MgNb$_2$O$_6$ (space group P3) by r2SCAN meta-GGA -> bulk modulus 137 GPa
Al$_9$BaIr$_2$ (space group P6/mmm) by r2SCAN meta-GGA -> magnetic moment 0.00 μB per atom
O$_{12}$RbZr$_6$ (space group R-3) by r2SCAN meta-GGA -> shear modulus 47 GPa, Young's modulus 125 GPa
Al$_2$BCuO$_6$ (space group Pnma) by r2SCAN+U -> shear modulus 132 GPa, Young's modulus 327 GPa